GW (G₀W₀@PBEsol) run on SSeZr in P3m1, trigonal finished: computed lowest direct band-gap energy E_dir = 2.065 eV